1. orthorhombic TiTaWMo intermetallic (space group Cmm2): PET-OMAD-S (machine-learned potential) cell volume per atom 16.0 Å^3/atom
2. monoclinic VW3MoC4N (space group Cm): DFT (r2SCAN) minimum first-shell distance around Mo 2.167 Å, d_max from Mo to its first coordination shell 2.210 Å
3. CsTlTiF6 (space group P3m1), -3% uniaxial strain along [11-20]: DFT (LDA) (remark: doubtful) hole effective mass (harmonic mean over directions) 2.529 mₑ
4. trigonal CdZnSSe (space group P3m1), +1% biaxial strain in the (0001) plane, other dimensions held: PET-OMat-S (machine-learned potential) strain energy per atom 1.848 meV per atom, half-trace of the in-plane stress tensor (compression negative) 1.163 GPa